DFT results

When orthorhombic Y₄Co₃Zn (Pmm2, No. 25) ((010) in-plane biaxial strain of +1%) is calculated with MACE-MPA-0 (machine-learned potential), the energy relative to the unstrained structure is 0.775 meV per atom and the average in-plane normal stress (+ tensile, − compressive) is 0.596 GPa. When orthorhombic Sr₂Cu₂O₅ (Pbam, No. 55) (+2.4% [100] uniaxial strain) is calculated with r2SCAN, the electronic DOS in a window of about ±0.4 eV centered on the Fermi energy is 0.464 states/eV per atom, the energy relative to the unstrained structure is 2.973 meV per atom and the applied uniaxial stress (σ > 0 for tension) is 3.244 GPa. We ran r2SCAN on orthorhombic Nb₄Cu₃Rh (Pmmm, No. 47) (with the lattice vectors of Nb₄Ir₃Rh) and found that its mean nearest-neighbour distance is 2.792 Å and its mean distance d_avg of the 12 nearest atoms from the Cu site is 2.816 Å. We ran r2SCAN+D3(BJ) on C3H9ClPb (P21/m) (remark: doubtful) and found that its direction-averaged hole mass mh (harmonic mean) is 2.447 m0. When tetragonal AuGaSe₂ (P4̄m2, No. 115) is calculated with r2SCAN, the crystallographic density Dx is 7.164 g/cc, the mean nearest-neighbour distance is 2.489 Å, the unit-cell parameter a is 4.001 Å, the lattice parameter c is 6.148 Å and the mean distance d_avg of the 4 nearest atoms from the Au site is 2.595 Å. We ran PBEsol on rhombohedral RuPt₂AgRh₄ (R3̄m, No. 166) and found that its mean atomic volume is 14.5 Å³/atom. When orthorhombic FeRu₃Al₁₂ (Amm2, No. 38) ((001) in-plane biaxial strain of -2.25%) is calculated with r2SCAN, the computed band gap is 0.00 eV. When tetragonal MnIr₄CuAl₂ (P4/mmm, No. 123) is calculated with GAM (remark: doubtful), the magnetization M is 0.00 μB per atom. We ran PBEsol on MoIr3 (Cmcm) and found that its computed band gap is 0.00 eV. When orthorhombic Cs₃RbSe₂ (Ibam, No. 72) is calculated with SevenNet-0+D3(BJ) (machine-learned potential), the formation enthalpy is -1.11 eV per atom. We ran PBEsol on monoclinic Hg₃SnPb₂As₃Sb₃ (Cm, No. 8) and found that its mean atomic volume is 31.9 Å³/atom. When orthorhombic MgCd₂SnO₄ (Imm2, No. 44) (at 5 GPa) is calculated with r2SCAN, the maximum distance from Mg to its first-shell neighbors is 1.994 Å and the ΔV/V0 is -16.55 %. We ran MS2 on rhombohedral Zn₆S₅Te (R3, No. 146) and found that its computed band gap is 2.04 eV. When orthorhombic Pd₂InSn (Pmmm, No. 47) is calculated with r2SCAN, the 589 nm reflectivity is 64.28 %, the index of refraction at 589 nm is 2.088, the extinction coefficient at 589 nm is 3.720, the index of refraction at 193 nm is 1.128 and the extinction coefficient at 193 nm is 2.107. When tetragonal ScPd₅As (P4/mmm, No. 123) is calculated with MACE-MPA-0 (machine-learned potential), the lowest ω_opt(Γ) (< 0 if imaginary) is 89.22 cm^-1. When NbGe2 (Pnma) is calculated with PBEsol, the formation enthalpy is -0.34 eV per atom. In the lab, NbGe2 (hexagonal, P6222) shows a formation enthalpy of -0.301 eV/atom (298 K, derived from disproportionation temperature and thermodynamic data). When Mg2Cd5STe6 (Cm) is calculated with r2SCAN, the shortest bond length from Cd to its first coordination sphere is 2.579 Å and the maximum distance from Cd to its first-shell neighbors is 2.851 Å. We ran r2SCAN+rVV10 on Ag9Al5In (R3) and found that its computed band gap is 0.00 eV. When tetragonal CoRuCuAl₂ (P4mm, No. 99) is calculated with LDA, the computed band gap is 0.00 eV. We ran PBEsol on tetragonal CoPd (P4/mmm, No. 123) and found that its lowest ω_opt(Γ) (< 0 if imaginary) is 170.5 cm^-1. When trigonal Nb₂VSnSe₈ (P3m1, No. 156) is calculated with r2SCAN+rVV10 (remark: doubtful: it includes the strain energy of another functional's geometry), the formation enthalpy is -0.75 eV per atom. When monoclinic ZrTi₂VC₄ (C2/m, No. 12) ((001) in-plane biaxial strain of -2.4%) is calculated with r2SCAN (remark: doubtful: the average over energy may be far from the value at the Fermi level itself, and can even change the other way), the electronic DOS in a window of about ±0.2 eV centered on the Fermi energy is 0.262 states/eV per atom. We ran PBEsol on rhombohedral V₃Mn₄Si (R3̄m, No. 166) (uniaxially strained by +2% along [11̄00], zero transverse strain) and found that its electronic DOS in a window of about ±0.2 eV centered on the Fermi energy is 0.573 states/eV per atom, its spin polarization near EF is -48.91 %, its max. atomic spin moment ms is 0.562 μB and its applied uniaxial stress (σ > 0 for tension) is 8.056 GPa. When L12 NbRu₃ (+1.2% [110] uniaxial strain) is calculated with r2SCAN (remark: doubtful), the energy relative to the unstrained structure is 1.809 meV per atom. When trigonal Fe₇Mn₃ (P3m1, No. 156) is calculated with MEAM (force field), the mean atomic volume is 11.9 Å³/atom. We ran evGW@r2SCAN on monoclinic Cd₅Hg₂STe₆ (Cm, No. 8) and found that its computed direct gap Eg,dir is 0.984 eV. We ran rev-vdW-DF2 on rhombohedral Ge₂O₃H₂ (R3̄, No. 148) and found that its computed band gap is 4.24 eV. When triclinic C₁₀H₂₄Cu₂N₄O₈ (P1̄, No. 2) (at 0.5 GPa) is calculated with rVV10 (remark: not the ground state), the max. atomic spin moment ms is 0.571 μB. When rhombohedral C₃H₁₂GaN (R3m, No. 160) is calculated with rVV10 (remark: doubtful), the average electron effective mass is 2.17 m0. We ran PBEsol on orthorhombic Hf₂Nb₃MoN₆ (Amm2, No. 38) ((001) in-plane biaxial strain of -3%) and found that its mean atomic volume is 10.2 Å³/atom. When LaTiNi2Ge2 (P-3m1) (+1% biaxial strain in the (0001) plane) is calculated with r2SCAN, the unit-cell parameter a is 4.150 Å, the lattice parameter c is 7.054 Å, the crystallographic density Dx is 7.094 g/cc, the mean nearest-neighbour distance is 2.582 Å, the shortest bond length from Ge to its first coordination sphere is 2.422 Å and the maximum distance from Ge to its first-shell neighbors is 2.798 Å. We ran r2SCAN on tetragonal ZrTi₂W (P4/mmm, No. 123) and found that its crystallographic density Dx is 8.482 g/cc, its mean nearest-neighbour distance is 2.797 Å, its unit-cell parameter a is 3.245 Å, its lattice parameter c is 6.893 Å and its mean distance d_avg of the 8 nearest atoms from the W site is 2.716 Å.